4H-carborundum, Se_C defect, 4H polytype, hexagonal (h) C site, charge +2, no free-carrier scattering, averaged over directions | PBEsol (partly with r2SCAN force constants) + T-matrix and Boltzmann transport (remark: the same calculation in r2SCAN missed its lab check on dopants that give free carriers; the defect's scattering is probably a little low; rough, as it's largely extrapolated to long waves) | κ_lat(300 K) at a defect concentration of 1×10²¹ cm⁻³ 63.8 W/mK